First-principles data

Ba7LuW8O32(001) (#82) by DFT-r2SCAN -> surface energy γ 0.41 J/m²
post-perovskite MgGeO3, Be_i by the study of a defect (r²SCAN, against HSE06's band edges, with one trapped carrier's self-interaction removed) -> defect formation energy E_f (E_F at midgap, most favorable chemical potentials) 1.08 eV, interstitial formation energy at mid-gap (elemental reference) -2.19 eV
ScSiO3 (P-31m) by DFT-r2SCAN -> shear modulus μ 65 GPa, E-modulus 168 GPa
La4AgO7(10-3) (#2) by DFT-r2SCAN -> surface energy γ 0.79 J/m²
RhPdPb4 (#97) by r²SCAN+rVV10 -> crystal density 12.82 g cm⁻³, energy relative to the most stable decomposition products 9 meV atom⁻¹, cohesive energy E_c 3.94 eV atom⁻¹, DOS at the Fermi level 0.51 per eV per atom
NiMn31N32 (#139) by DFT-r2SCAN -> maximum magnetic moment on an individual atom 3.41 μB, saturation magnetization 0.05 T, abs(P(E_F)) 0.00 %, energy advantage of parallel spin alignment over the best alternative arrangement -121 meV per magnetic atom
Ba4Au7(BF4)F28 (#1) by DFT-r2SCAN -> shear modulus μ 12 GPa, E-modulus 31 GPa
BiInO3 (#33) by DFT-HSE06 -> n-type Fermi surface complexity factor N_v*K* from HSE06 2.4, HSE06 conduction-band effective mass in the light-mass direction 1.24 mₑ, m_e* (HSE06, heaviest direction) 5.79 mₑ, smallest HSE06-calculated vertical energy difference between the electron band and the next band near the CB edge 0.00 eV, assured electron complexity factor (HSE06) 2.3, assured electron DOS mass m_de calculated with the HSE06 hybrid functional 3.39 mₑ
RuGa15Ge4Sb8Te4(20-1) (#8) by r²SCAN+rVV10 -> surface energy γ 0.68 J/m²
Y3CuO6 (#206) by DFT-r2SCAN -> shear modulus μ 55 GPa, E-modulus 146 GPa
OsAl31Sb8As24 (#8) by r²SCAN+rVV10 -> total magnetic moment per atom 0.00 μ_B/atom
Ir2HfIn (#139) by DFT-r2SCAN -> formation energy per atom -0.76 eV atom⁻¹